[r²SCAN] Ag9In2Ga (P4/mmm): unscreened Drude plasma frequency ħω_p = 8.05 eV, lowest principal unscreened plasma frequency = 7.83 eV, Q_LSP (−ε′/ε″) at 633 nm = 3.0, percentage of solar radiation absorbed by an opaque slab = 15 %, luminous transmittance T_lum for a 10 nm thin film = 40 %, spectral width of the hyperbolic regime = 0.00 eV
[HSE] Rb4SrU3O12 (Im-3m): calculated energy band gap = 3.9 eV
[r²SCAN] HfRh3Ge2 (P63/mmc): interband ε_2 averaged over 800–2500 nm = 26
[r²SCAN] La4InGe2 (I-42d): interband ε_2 averaged over 800–2500 nm = 30
[r2SCAN shifted to the HSE06 gap] InSe2O5F (C222_1): long-wavelength refractive index = 1.84, electronic contribution to the dielectric constant = 3.40, real part of the complex refractive index at 589 nm = 1.88, long-wavelength birefringence = 0.043, birefringence value (Δn) at λ = 589 nm = 0.045, constringence = 32
[r²SCAN] Zr6InGa (P4/mmm): mean Bader basin volume V_Bader of Zr = 19.6 Å3, mean Bader basin volume V_Bader of In = 28.4 Å3, mean Bader basin volume V_Bader of Ga = 25.0 Å3
[r²SCAN] ErAsSe (Pnma): volume-specific absorption cross-section σ_abs/V of a small sphere in H₂O (400–700 nm) = 15 μm²/μm³, volume-specific absorption cross-section σ_abs/V of a small sphere in H₂O (700–1350 nm) = 3.2 μm²/μm³
[r²SCAN] Ca2Pt4Sn3 (Cmce): N(E_F) = 0.44 per eV per atom
[r²SCAN] TiTaSbO6 (P-31c): Ti 3d electron count per atom (filled states) = 1.9, occupied Ti 3d band center relative to the valence band maximum = -5.17 eV, Ta 5d electron count per atom (filled states) = 2.3, occupied Ta 5d band center relative to the valence band maximum = -5.75 eV, Sb 5s electron count per atom (filled states) = 1.8, occupied Sb 5s band center relative to the valence band maximum = -7.16 eV
[r2SCAN+rVV10] CeAg3I8 (R-3m): mean Bader basin volume V_Bader of Ag = 20.1 Å3, mean Bader basin volume V_Bader of Ce = 20.3 Å3, mean Bader basin volume V_Bader of I = 43.2 Å3
[r²SCAN] RbPd2S3 (R-3m): effective hole mass parallel to the ab plane = 2.4 m_e, c-axis hole effective mass = 5.4 m_e
[r2SCAN+U] Rb3NpF6 (P2_1/c): heat of formation = -3.4 eV per atom